Calculations on rhombohedral PbBeSTe [R3m, #160] (+2.4% uniaxial strain along [11-20]) with r²SCAN+rVV10 (remark: doubtful) yield a DOS within ~0.2 eV of E<sub>F</sub> of 0.254 states/eV per atom.

Calculations on tetragonal AgLuSSe [I4<sub>1</sub>md, #109] with PBE yield an average volume per atom of 22.7 A^3/atom.